Simulation summary

Task: estimate the r²SCAN+rVV10 result for Ti₂AlC(0001) on a Si₂N₂O(110) substrate (remark: this method failed a lab check: work of separation).
Answer: work of separation 3.10 J/m²

Task: estimate the r²SCAN+rVV10 result for the 2D heterostructure PtTeSe/SnS.
Answer: binding energy 21.90 meV/Å², spacing 3.14 Å and interface dipole 0.479 eV

Q: What does r²SCAN+rVV10 give for Ru(0001) bonded to TiO₂(001) (anatase structure) (remark: this method failed a lab check: a work of adhesion's change between two substrates)?
A: The work of separation is 1.54 J/m², the work of adhesion (at most twice the metal's surface energy) is 1.54 J/m² and the contact angle is 122 degrees.

Q: What does r²SCAN+rVV10 with HSE06 band edges give for a MgF₂(101)/rhombohedral MoS₂(0001) heterostructure?
A: The valence offset (film less substrate) is -4.65 eV and the conduction offset (film less substrate) is 3.58 eV.

Task: estimate the r²SCAN+rVV10 result for SrPd₅(101̄0) on a CaZrO₃(010) substrate (remark: this method failed a lab check: work of separation).
Answer: work of separation 1.35 J/m²

Task: estimate the r²SCAN with HSE06 band edges result for ScB2 on InAlAs2(001) (remark: this method failed its lab check).
Answer: electron barrier 0.47 eV and hole barrier 0.89 eV

Q: What does r²SCAN+rVV10 give for F-43m AlP(111)A on I4/mcm TlInSe2(100)?
A: The work of separation is 0.86 J/m², the shortest distance across is 2.26 Å and the interface dipole is -0.90 eV.

Task: estimate the DFT (r2SCAN) result for the interface between crystalline Ta₃Zr and ZrO₂, interfacial oxygen 2 nm⁻² (remark: a learned potential made the glass).
Answer: work function of the parted electrode 4.275 eV and unrelaxed work of separation 3.556 J/m²

Task: estimate the dielectric-dependent PBE0 result for Nb₂O₅ on AlGaAs₂ (remark: a learned potential made the glass; this method failed its lab check).
Answer: calculated insulator gap 5.268 eV

Task: estimate the r²SCAN with hybrid band edges result for ZrₓSn₁₋ₓO₂ (x = 0.6) on GaN (remark: a learned potential made the glass; this method failed a lab check: barrier for electrons).
Answer: electron barrier 0.27 eV

Task: estimate the DFT (r2SCAN) result for Sb3Pb on amorphous SiO2 (remark: a learned potential made the glass).
Answer: effective work function 3.995 eV, work function of the parted electrode 4.008 eV and unrelaxed work of separation 0.064 J/m²

Q: What does r²SCAN with HSE06 band edges give for the interface between Sb₃Ir and HfO₂ (remark: a learned potential made the glass; doubtful)?
A: The hole barrier is 3.185 eV.

Task: estimate the DFT (r2SCAN) result for the interface between BiNi and ZrO₂ (remark: a learned potential made the glass).
Answer: work function of the parted electrode 4.054 eV and unrelaxed work of separation 0.179 J/m²

Q: What does r²SCAN+rVV10 with HSE06 band edges give for a TbHg(110) contact to AlP(110) (remark: this method failed a lab check: a barrier's change between two metals on one substrate; 4f levels left out)?
A: The electron barrier is 0.44 eV and the hole barrier is 1.82 eV.

Task: estimate the r²SCAN+rVV10 result for I4/mmm TiGa3(112) on R-3 ZnPdF6(01-12).
Answer: shortest distance across 1.88 Å and interface dipole -3.47 eV

Task: estimate the r²SCAN+rVV10 result for rhombohedral Ga₂O₃(011̄2) on a NiSi(001) substrate (remark: this method missed its lab check).
Answer: static permittivity of the film along the normal 13.6

Task: estimate the DFT (r2SCAN) result for Al in place of Si at the interface of PtSi(110) on Si(111) (1.3×10¹⁴ per cm²) (remark: an idealized interface; this method failed its lab check).
Answer: electron barrier 0.45 eV and hole barrier 0.32 eV

Task: estimate the r²SCAN with HSE06 band edges result for a ScGa/GaSb(110) Schottky contact (remark: this method failed its lab check).
Answer: electron barrier 0.28 eV and hole barrier 0.26 eV

Q: What does r²SCAN+rVV10 give for Nb₃Al₂C(110) on a ZrS₃(001) substrate?
A: The shortest distance across is 2.25 Å and the interface dipole is -0.42 eV.

Task: estimate the DFT (r2SCAN) result for a TiN/CdTe(001) Schottky contact.
Answer: interface energy 1.19 J/m²

Task: estimate the r²SCAN+rVV10 result for YGe(010) on a SrCaGe(001) substrate.
Answer: shortest distance across 2.67 Å and interface dipole 2.22 eV

Task: estimate the r²SCAN+rVV10 with HSE06 band edges result for a TiTe₂(0001) contact to AlP(110) (remark: this method failed a lab check: a barrier's change between two metals on one substrate).
Answer: electron barrier 1.06 eV and hole barrier 1.20 eV

Task: estimate the r²SCAN+rVV10 with HSE06 band edges result for a Cu₃NbSe₄(100)/NaInSe₂(101̄4) heterostructure.
Answer: valence offset (film less substrate) 0.04 eV and conduction offset (film less substrate) 0.41 eV

Task: estimate the r²SCAN+rVV10 result for Co₂MnAl(100) on an AlO₂H(100) substrate.
Answer: shortest distance across 2.12 Å and interface dipole 1.53 eV